monoclinic HfO2 in P2_1/c, Sn replacing Hf paired with Nb replacing Hf, charge 0, spin 1/2, about C1 symmetry, nucleus: O with 3 Hf at 2.14 to 2.25 Å and 1 Sn at 2.21 Å, 4.0 Å from the atom with the most spin
functional: hybrid DFT (HSE06)
¹⁷O A-tensor eigenvalue of smallest magnitude: -4.04 MHz
¹⁷O principal hyperfine coupling constant (middle by magnitude): -4.29 MHz
largest-magnitude principal value of the ¹⁷O hyperfine tensor: -6.40 MHz
core-polarization contribution to the ¹⁷O isotropic hyperfine coupling constant: 0.53 MHz

beta-Ga2O3 in C2/m, Li interstitial paired with Be replacing Ga, charge +1, spin 1/2, on the Ga site with 4 O at a mean 1.84 Å, about Cs symmetry, nucleus: O with 1 Be at 1.56 Å and 2 Ga at 1.83 to 1.94 Å, 2.93 Å from the atom with the most spin, mean of 2 alike
functional: hybrid DFT (HSE06)
¹⁷O A-tensor eigenvalue of smallest magnitude: 1.07 MHz
¹⁷O principal hyperfine coupling constant (middle by magnitude): 1.16 MHz
largest-magnitude principal value of the ¹⁷O hyperfine tensor: -12.4 MHz
core-polarization contribution to the ¹⁷O isotropic hyperfine coupling constant: 3.56 MHz